DFT results

## HfGe in P63/mmc, started as wurtzite
r2SCAN results
remark: doubtful
Fermi velocity averaged over the Fermi surface: 4.877 10⁵ m/s

## NbGa in Cmcm, ε_biax = -0.5% in the (010) plane
PBEsol results
Fermi velocity averaged over the Fermi surface: 4.551 10⁵ m/s
total energy per atom referenced to zero strain: 0.850 meV per atom
mean in-plane normal stress in the tension-positive convention: -1.697 GPa

## SrLaPd2 in P4/mmm
r2SCAN+SOC results
remark: doubtful
Fermi velocity averaged over the Fermi surface: 5.135 10⁵ m/s

## NiAs-type scandium monotelluride, +1% uniaxial strain parallel to [1-100]
AM05 results
remark: doubtful
Fermi velocity averaged over the Fermi surface: 2.902 10⁵ m/s